## ordered WSe1.5S0.5, 2D sheet, biaxial strain ε∥ = -2%
HSE06@PBE results
computed Eg (direct): 2.094 eV